With PBEsol, we obtain for monoclinic magnesium metastannate (MgSnO3) (space group P2_1/m) (-2.4% uniaxial strain along [010], other dimensions held) a computed lowest direct band-gap energy E_dir of 2.509 eV.

With HSEsol+SOC, we obtain for LiCl (space group P63/mmc) a computed lowest direct band-gap energy E_dir of 6.877 eV. As measured, LiCl (rock salt, Fm-3m) has a band gap of 9.4 eV (mostly low-temperature values).

Calculations on CsRbAg2S2 (space group P4mm) with HSE06 yield a computed lowest direct band-gap energy E_dir of 1.742 eV.

Calculations on trigonal H2Mg2O3 (space group P-3m1) with r2SCAN yield a computed lowest direct band-gap energy E_dir of 4.895 eV.

With optB88-vdW, we obtain for monoclinic Sr2Ca2Pb2P2BiSb (space group Cm) a computed lowest direct band-gap energy E_dir of 0.432 eV.

Calculations on tetragonal ordered AlP0.5As0.5 (space group P-4m2) (-3% biaxial strain in the (110) plane) with HSE06 yield a computed lowest direct band-gap energy E_dir of 1.884 eV.

With r2SCAN, we obtain for Cd3In2GaP3Se3 (space group Cm) (+1.6% biaxial strain in the (010) plane) a computed lowest direct band-gap energy E_dir of 0.819 eV.

With r2SCAN, we obtain for tetragonal CuAlSnS4 (space group I-4) a computed lowest direct band-gap energy E_dir of 1.458 eV.